Simulation summary

Calculations on O6 Th1 Ti1 Zr1 (space group Cm) with r2SCAN (remark: doubtful) yield an electron effective mass of 3.82 m_e. Calculations on Ba1 Bi1 Li1 (space group P63/mmc) with mBEEF yield an electron effective mass of 0.36 m_e. With r2SCAN, we obtain for ordered AgBS0.5Se1.5 (space group C2) an electron effective mass of 0.30 m_e. With LDA, we obtain for a sheet of In2TeSe (space group Cm) (4 layers) an electron effective mass of 0.25 m_e. With r2SCAN, we obtain for CsRbTe3 (space group Cmc21) an electron effective mass of 0.46 m_e. With r2SCAN, we obtain for Cd1 Cs2 Sn1 Te4 (space group I-42m) an electron effective mass of 0.42 m_e. Calculations on Cl6 Nb1 Rb1 (space group R-3) with LDA (remark: doubtful) yield an electron effective mass of 2.28 m_e. Calculations on rock-salt magnesium selenide with HSE12 (remark: doubtful) yield an electron effective mass of 0.28 m_e.